DFT results

crystal; case; theory; remark; Co 2p3/2 core-level binding energy relative to EF (calibrated against one experimental peak) [eV]
bare Co(0001); "surface Co atom (bonded to 9 Co, and to C of the adsorbate; 0.1 Å above the adsorbate-free surface's top heavy atom; one of 5 alike) beside the adsorbed product of the step ZnEt* → Zn* + Et* (earlier: ZnEt2 dissociates at its bond to Et), coverage 1.19 per nm²"; RPBE ΔSCF on r²SCAN+rVV10 geometries; "its lab check passed, but had no case like this; its calibration, in a metal, may not carry over; the product may have lower forms; about the mean of a spin-split line"; 778.14